Calculations on WSnCu2O6 (R-3, rhombohedral) with LDA yield an electron effective mass of 0.91 electron masses.